Computed values

[r²SCAN+rVV10] MnRb2Br5 (P4/mmm): density = 3.77 g/cm^3, decomposition energy ΔEd (compound minus competing phases) = 22 meV per atom, cohesive energy of the solid = 3.06 eV/atom
[DFT-r2SCAN] SnPdTi (P-62m): density = 8.56 g/cm^3, decomposition energy ΔEd (compound minus competing phases) = 163 meV per atom, cohesive energy of the solid = 4.49 eV/atom, N(EF) = 0.66 per eV per atom
[DFT-PBE] CrNa2Cl4 (P2_1/c): density = 2.42 g/cm^3, decomposition energy ΔEd (compound minus competing phases) = 42 meV per atom, cohesive energy of the solid = 3.18 eV/atom
[DFT-PBE] CuCsS (Pnma): density = 3.43 g/cm^3, decomposition energy ΔEd (compound minus competing phases) = -28 meV per atom, cohesive energy of the solid = 3.21 eV/atom
[DFT-r2SCAN] Pb3Ni2Lu12 (I4/mmm): density = 10.76 g/cm^3, decomposition energy ΔEd (compound minus competing phases) = 56 meV per atom, cohesive energy of the solid = 4.44 eV/atom, N(EF) = 0.52 per eV per atom
[DFT-PBE] Ba2GeSe4 (P2_1/m): density = 4.68 g/cm^3, decomposition energy ΔEd (compound minus competing phases) = 11 meV per atom, cohesive energy of the solid = 3.93 eV/atom
[DFT-PBEsol] AgNO3 (Pnma): density = 4.18 g/cm^3; vs measured: AgNO3 (Pbca): density = 4.352 g/cm³ (given as specific gravity)
[DFT-r2SCAN] Rb2YbF4 (Cmce): density = 4.81 g/cm^3, decomposition energy ΔEd (compound minus competing phases) = -2 meV per atom, cohesive energy of the solid = 4.36 eV/atom
[DFT-PBE] Ni2BeSi2 (P-3m1): density = 5.27 g/cm^3, decomposition energy ΔEd (compound minus competing phases) = -32 meV per atom, cohesive energy of the solid = 4.93 eV/atom, N(EF) = 0.23 per eV per atom
[DFT-r2SCAN] FeSrOS (I2_12_12_1): density = 4.28 g/cm^3, cohesive energy of the solid = 4.73 eV/atom
[r²SCAN+rVV10] K6OI2 (Fm-3m): density = 2.39 g/cm^3, cohesive energy of the solid = 2.34 eV/atom
[r²SCAN+U] Ni2Mn3O8 (C2/m): density = 5.26 g/cm^3, decomposition energy ΔEd (compound minus competing phases) = 29 meV per atom
[DFT-r2SCAN] Na5Ag2Nb4O8 (P-3m1): density = 5.95 g/cm^3, decomposition energy ΔEd (compound minus competing phases) = 30 meV per atom, cohesive energy of the solid = 5.19 eV/atom, N(EF) = 0.05 per eV per atom
[DFT-r2SCAN] CePtAl4Ge2 (R-3m): density = 6.04 g/cm^3, decomposition energy ΔEd (compound minus competing phases) = -70 meV per atom, cohesive energy of the solid = 4.72 eV/atom, N(EF) = 0.25 per eV per atom
[DFT-r2SCAN] GaVRh2 (Fm-3m): density = 9.88 g/cm^3, cohesive energy of the solid = 5.18 eV/atom, N(EF) = 0.80 per eV per atom
[DFT-PBE] GaRh4Co3 (Im-3m): density = 10.31 g/cm^3, decomposition energy ΔEd (compound minus competing phases) = 117 meV per atom, cohesive energy of the solid = 5.12 eV/atom, N(EF) = 1.42 per eV per atom
[DFT-r2SCAN] NaGeO(AsO4) (Pnma): density = 4.53 g/cm^3, decomposition energy ΔEd (compound minus competing phases) = 68 meV per atom, cohesive energy of the solid = 4.39 eV/atom
[r²SCAN+rVV10] orthorhombic Sb2Se3 (Pnma): density = 5.74 g/cm^3, decomposition energy ΔEd (compound minus competing phases) = -51 meV per atom, cohesive energy of the solid = 3.03 eV/atom; vs measured: density = 5.84 g/cm³ (orthorhombic), cohesive energy = 2.82 eV per atom (heats of formation)
[DFT-r2SCAN] MnNaTe2 (P-3m1): density = 5.10 g/cm^3, decomposition energy ΔEd (compound minus competing phases) = 28 meV per atom, cohesive energy of the solid = 2.93 eV/atom, N(EF) = 0.54 per eV per atom; vs measured: MnNaTe2 (P3m1): density = 4.068 g/cm³ (single crystal, X-ray density, single-crystal X-ray diffraction)
[r²SCAN+rVV10] Zr2I3Cl (P2_1/m): density = 5.56 g/cm^3, decomposition energy ΔEd (compound minus competing phases) = 51 meV per atom, cohesive energy of the solid = 4.18 eV/atom
[r²SCAN+D4] SbAsBr5F3 (P1): density = 3.79 g/cm^3, decomposition energy ΔEd (compound minus competing phases) = 52 meV per atom
[r²SCAN+rVV10] Cu2ZnMn3O8 (R-3m): density = 5.75 g/cm^3, cohesive energy of the solid = 4.78 eV/atom
[DFT-r2SCAN] CdCaSi2O6 (C2/c): density = 4.15 g/cm^3, decomposition energy ΔEd (compound minus competing phases) = 23 meV per atom, cohesive energy of the solid = 5.75 eV/atom
[DFT-r2SCAN] Zn3Sr4F14 (P-62m): density = 4.79 g/cm^3, decomposition energy ΔEd (compound minus competing phases) = 6 meV per atom, cohesive energy of the solid = 4.67 eV/atom